First-principles data

Crystal, Space group, Theory, Result
CaMg4Ga, Pmma, r²SCAN, mean atoms-in-molecules (AIM) basin volume for Ca 17.6 Å^3; mean atoms-in-molecules (AIM) basin volume for Mg 17.8 Å^3; mean atoms-in-molecules (AIM) basin volume for Ga 54.8 Å^3
La5CoPb3, P63/mcm, r²SCAN, mean atoms-in-molecules (AIM) basin volume for La 26.4 Å^3; mean atoms-in-molecules (AIM) basin volume for Co 24.9 Å^3; mean atoms-in-molecules (AIM) basin volume for Pb 44.3 Å^3
Rh4CuZn3, I4/mmm, r²SCAN, mean atoms-in-molecules (AIM) basin volume for Rh 15.9 Å^3; mean atoms-in-molecules (AIM) basin volume for Cu 10.6 Å^3; mean atoms-in-molecules (AIM) basin volume for Zn 10.4 Å^3
BaInSn6, Amm2, r²SCAN, mean atoms-in-molecules (AIM) basin volume for Ba 28.7 Å^3; mean atoms-in-molecules (AIM) basin volume for In 27.7 Å^3; mean atoms-in-molecules (AIM) basin volume for Sn 31.2 Å^3
ZrNiPtIn, F-43m, r²SCAN, mean atoms-in-molecules (AIM) basin volume for Zr 13.2 Å^3; mean atoms-in-molecules (AIM) basin volume for Ni 15.1 Å^3; mean atoms-in-molecules (AIM) basin volume for Pt 22.6 Å^3; mean atoms-in-molecules (AIM) basin volume for In 16.6 Å^3
C11H10BrNO2, P21, r²SCAN+rVV10, mean atoms-in-molecules (AIM) basin volume for C 9.1 Å^3; mean atoms-in-molecules (AIM) basin volume for H 6.2 Å^3; mean atoms-in-molecules (AIM) basin volume for O 18.4 Å^3; mean atoms-in-molecules (AIM) basin volume for N 11.1 Å^3; mean atoms-in-molecules (AIM) basin volume for Br 35.6 Å^3
Rb2MnIr3O12, R-3m, r²SCAN, mean atoms-in-molecules (AIM) basin volume for Rb 27.2 Å^3; mean atoms-in-molecules (AIM) basin volume for Mn 6.5 Å^3; mean atoms-in-molecules (AIM) basin volume for Ir 10.5 Å^3; mean atoms-in-molecules (AIM) basin volume for O 13.1 Å^3
Sr6IrGa, Amm2, r²SCAN, mean atoms-in-molecules (AIM) basin volume for Sr 43.9 Å^3; mean atoms-in-molecules (AIM) basin volume for Ir 42.5 Å^3; mean atoms-in-molecules (AIM) basin volume for Ga 37.1 Å^3
Tm2Te3, Fddd, r²SCAN+rVV10, mean atoms-in-molecules (AIM) basin volume for Tm 16.3 Å^3; mean atoms-in-molecules (AIM) basin volume for Te 44.1 Å^3
Ba2Zn3Bi4, Cmce, r²SCAN+rVV10, mean atoms-in-molecules (AIM) basin volume for Ba 27.4 Å^3; mean atoms-in-molecules (AIM) basin volume for Zn 19.4 Å^3; mean atoms-in-molecules (AIM) basin volume for Bi 36.4 Å^3
Rb2PdVS4, Fddd, r²SCAN+rVV10, mean atoms-in-molecules (AIM) basin volume for Rb 27.8 Å^3; mean atoms-in-molecules (AIM) basin volume for Pd 20.4 Å^3; mean atoms-in-molecules (AIM) basin volume for V 9.7 Å^3; mean atoms-in-molecules (AIM) basin volume for S 30.9 Å^3
La4MgTe7, Cm, r²SCAN+rVV10, mean atoms-in-molecules (AIM) basin volume for La 23.7 Å^3; mean atoms-in-molecules (AIM) basin volume for Mg 7.0 Å^3; mean atoms-in-molecules (AIM) basin volume for Te 44.7 Å^3
Y2IrAl3, P63/mmc, r²SCAN, mean atoms-in-molecules (AIM) basin volume for Y 16.0 Å^3; mean atoms-in-molecules (AIM) basin volume for Ir 36.9 Å^3; mean atoms-in-molecules (AIM) basin volume for Al 15.2 Å^3
MnSbTe, P3m1, r²SCAN+rVV10, mean atoms-in-molecules (AIM) basin volume for Mn 13.2 Å^3; mean atoms-in-molecules (AIM) basin volume for Sb 30.2 Å^3; mean atoms-in-molecules (AIM) basin volume for Te 31.8 Å^3
C2H7O2N3, P-1, r²SCAN+rVV10, mean atoms-in-molecules (AIM) basin volume for C 7.4 Å^3; mean atoms-in-molecules (AIM) basin volume for H 4.2 Å^3; mean atoms-in-molecules (AIM) basin volume for O 15.4 Å^3; mean atoms-in-molecules (AIM) basin volume for N 10.2 Å^3
Cs2NaRuCl6, P-3m1, r²SCAN+rVV10, mean atoms-in-molecules (AIM) basin volume for Cs 37.4 Å^3; mean atoms-in-molecules (AIM) basin volume for Na 8.2 Å^3; mean atoms-in-molecules (AIM) basin volume for Ru 13.5 Å^3; mean atoms-in-molecules (AIM) basin volume for Cl 30.2 Å^3